Calculated properties

We ran r2SCAN+rVV10 on a free-standing (110) film of 8 cation layers cut from zinc blende (F-43m) ZnO (indexed with a = 4.5 Å, b = 4.5 Å, c = 4.5 Å, no adsorbates) (remark: the same calculation in HSE06 missed its lab check; the k-mesh can miss a band edge) and found that its bulk-referenced ionization potential (average of the two surfaces) is 6.23 eV.
When GaCl3(ads) on clean Ir(111) (non-dissociative adsorption, θ = 0.98 nm⁻²) is calculated with r2SCAN+rVV10 (remark: at best metastable, as a reacted form is lower in r2SCAN+rVV10), the shortest adsorbate–surface Cl–Ir distance is 2.43 Å, the shortest adsorbate–surface Ga–Ir distance is 2.41 Å and the maximum adsorption-induced Ga–Cl bond length change is 0.270 Å.
We ran r2SCAN on N on O's site in amorphous In-Zn oxide (In:Zn = 5:1) (at an O site originally bonded to Zn at 1.87 Å, Zn at 1.91 Å, In at 2.03 Å) (remark: a learned potential made the glass; not checked against measurements, and a related check on crystals missed; a single hole may be bound too weakly; one site in one model; in a larger cell the conduction band may take its electrons) and found that its correlation energy U including structural relaxation is 0.48 eV.
When the recoil ejection of SiH3 from the surface of Si(110), with one H on each top Si atom, then modified (added H: 4.8 per nm²) (kick along the outward normal to the group SiH3 as a whole, which has 1 Si-Si bond to the surface and whose Si lies 0.97 Å below the highest atom, 1.25 nm² cell at 0 K) is calculated with r2SCAN, the length of its Si-Si bond to the surface (before the kick) is 2.35 Å, the mean Si-H bond length within the group (before the kick) is 1.49 Å and the total Bader charge of the group before recoil is 0.09 e.